Calculated properties

1. tetragonal Ga2CuIr2FeHf2 (space group P-4m2): r2SCAN+SOC mL(Fe) with spins along the c direction 0.076 μ_B
2. amorphous zinc-tin-oxygen (20 at.% Zn, 20 at.% Sn and 60 at.% O), Co interstitial, avg. over sites: r2SCAN meta-GGA (remark: the same calculation in HSE06 failed its lab check; a learned potential made the glass; only 1 of 6 sites gave a value) ε(2+/0) − Ev 2.16 eV
3. hexagonal palladium silicide (10-10)/cubic germanium telluride (100) stack: r2SCAN+rVV10 shortest interatomic distance across the interface 2.49 Å
4. monoclinic Ga2PtBa3 (space group C2/c): r2SCAN meta-GGA Pt-site Vzz -39.8 ×10²¹ V/m², η of the EFG at Pt 0.28
5. hexagonal antiperovskite Ba3SbN (space group P63/mmc), N vacancy: r2SCAN+rVV10 with HSE06 band edges (remark: further charges may be stable) PL FWHM (300 K, electron capture, initial charge +3) 0.35 eV
6. Mn2Rh9Ir (space group P4/mmm), 193Ir Mössbauer spectrum: r2SCAN meta-GGA QS(Ir) -0.09 mm/s
7. rock-salt CdS (space group Fm-3m), Li on Cd's site: DD-RSH-CAM ε(+/−) − Ev 0.47 eV, Ec − ε(+/−) 1.10 eV
8. I-42d CuBSe2(101) on Pm-3m PbTiO3(110): r2SCAN+rVV10 dipole potential step across the interface 1.74 eV
9. tetragonal thallium indium ditelluride (100)/silica(101) (I-42d): r2SCAN+rVV10 with HSE06 band edges valence-band edge of TlInTe2 above that of SiO2 4.73 eV, conduction-band edge of TlInTe2 above that of SiO2 -2.25 eV
10. tetragonal AlAu2CaSi (space group I-4m2), Au-197 Moessbauer spectrometry: r2SCAN meta-GGA QS(Au) 1.14 mm/s, Au-site Vzz 10.7 ×10²¹ V/m², η of the EFG at Au 0.18
11. orthorhombic PtErGe (space group Pnma): r2SCAN meta-GGA Pt-site Vzz 15.1 ×10²¹ V/m², η of the EFG at Pt 0.20
12. beta-potassium ditelluride, valence-band holes: HSE06+SOC absolute Seebeck coefficient S(T = 900 K) at doping level N = 1e+21 cm⁻³ 90 μV/K
13. Al0.0625Ga0.9375As0.0625Sb0.9375/InPSb (Sb content 31.25%) heterojunction, (001) orientation, at the in-plane lattice constant of GaSb: HSE06+SOC conduction-band edge of InP0.6875Sb0.3125 above that of Al0.0625Ga0.9375As0.0625Sb0.9375 -0.375 eV, theoretical band gap Eg of InP0.6875Sb0.3125 0.573 eV
14. calcite-type InBO3 (space group R-3c), Si on B's site, in the growth that favours it most: r2SCAN with HSE06 band edges (remark: further charges may be stable) ΔHf (EF = E_VBM + Eg/2) 1.25 eV
15. hexagonal Ir3Cr (space group P63/mmc): r2SCAN meta-GGA Ir-site Vzz 4.77 ×10²¹ V/m², η of the EFG at Ir 0.93
16. orthorhombic dimolybdenum carbide (010)/cubic indium phosphide (110) stack: r2SCAN+rVV10 (remark: this method failed a lab check: work of separation) work of separation 2.34 J m⁻²
17. tetragonal Au2LaSr (space group P4/mmm): r2SCAN meta-GGA Au-site Vzz -5.47 ×10²¹ V/m², η of the EFG at Au 0.35
18. orthorhombic AuPt2Ba3 (space group Cmmm), Au-197 Moessbauer spectrometry: r2SCAN meta-GGA QS(Au) -0.29 mm/s, Au-site Vzz -2.44 ×10²¹ V/m², η of the EFG at Au 0.87
19. strontium sulfoapatite (Sr10P6O24S), neutral S vacancy, S-rich chemical potentials: r2SCAN meta-GGA E_f 4.60 eV
20. monoclinic vanadium(III) sulphate (space group C2/c), calculated at 300 K: r2SCAN+U a-axis lattice thermal conductivity of a single 100 nm grain 1.9 W/m-K, lattice thermal conductivity along the b axis within a single 100 nm grain 1.6 W/m-K, single-grain lattice thermal conductivity κl (c axis, 100 nm grain) 2.3 W/m-K
21. BaSrIr (space group P21/m): r2SCAN+rVV10 nearest-neighbour spacing d(Ir–Ir) 2.43 Å, Sr–Ir nearest-neighbor distance 3.03 Å, Ba–Ir nearest-neighbor distance 3.09 Å
22. orthorhombic AlInS3 (space group Cmc21): r2SCAN+rVV10 phonon free energy at 298 K 1 meV/atom
23. trigonal PaHgCsBr6 (space group P-31c): r2SCAN+rVV10 modulus of the mercury nuclear quadrupole coupling e²Qq/h 28.3 MHz, maximum mercury nuclear quadrupole resonance (NQR) frequency 14.1 MHz
24. orthorhombic Fe5Hf2B4 (space group Fmmm): r2SCAN+SOC μ_orb of Hf (spins ∥ b) -0.031 μ_B
25. rhombohedral Lu4Sr3O9 (space group R32): GW (G₀W₀@r2SCAN) theoretical energy gap 5.34 eV
26. Mg2ZrPt (space group Cmcm): r2SCAN meta-GGA Pt-site Vzz 5.41 ×10²¹ V/m², η of the EFG at Pt 0.86
27. orthorhombic SnGe2Te3 (space group Immm): r2SCAN+rVV10 η of the EFG at Sn 0.07, Ge-site Vzz 1.17 ×10²¹ V/m², modulus of the germanium nuclear quadrupole coupling e²Qq/h 5.53 MHz, maximum germanium nuclear quadrupole resonance (NQR) frequency 0.921 MHz
28. tetragonal GaMg3Ba2Ge4 (space group P-4m2): r2SCAN meta-GGA universal anisotropy index A^U 0.19
29. tetragonal Pt5SiBi (space group P4/mmm): r2SCAN meta-GGA Si-site Vzz 0.29 ×10²¹ V/m²
30. tetragonal Rh5FeMg4 (space group P4/mmm): r2SCAN+SOC mL(Fe) with spins along the c direction 0.057 μ_B, orbital moment of Fe for a-axis magnetisation 0.058 μ_B
31. monoclinic Zn2AuBa8 (space group C2/m): r2SCAN meta-GGA Au-site Vzz -9.59 ×10²¹ V/m², η of the EFG at Au 0.24, modulus of the gold nuclear quadrupole coupling e²Qq/h 127 MHz, maximum gold nuclear quadrupole resonance (NQR) frequency 64.1 MHz, Zn-site Vzz -1.41 ×10²¹ V/m², η of the EFG at Zn 0.40
32. tetragonal Al2Au4TiSc (space group P4/mmm): r2SCAN meta-GGA Au-site Vzz 1.96 ×10²¹ V/m², η of the EFG at Au 0.88, modulus of the gold nuclear quadrupole coupling e²Qq/h 25.9 MHz, maximum gold nuclear quadrupole resonance (NQR) frequency 14.5 MHz